F$_{27}$Ti$_7$ in P1, no. 1 / r2SCAN+U (remark: the magnetic order is undecided) / maximum on-site magnetic moment: 0.71 μB / μ$_{0M}$: 0.02 T / E(lowest non-FM order) − E(FM): 0.0 meV per magnetic atom
CaCl$_4$Cs$_2$ in I4/mmm, no. 139 / HSEsol / enthalpy of formation: -2.38 eV/atom
GdH$_3$Rh$_2$ in R$\bar{3}$m, no. 166 / r2SCAN / net spin moment: 1.20 μB per atom
CrIrO$_6$Sb in P$\bar{4}$2$_1$m, no. 113 / r2SCAN / largest altermagnetic band splitting: 0.23 eV / average AM spin splitting: 0.048 eV / E(lowest non-altermagnetic order) − E(lowest altermagnetic order): 3.7 meV per magnetic atom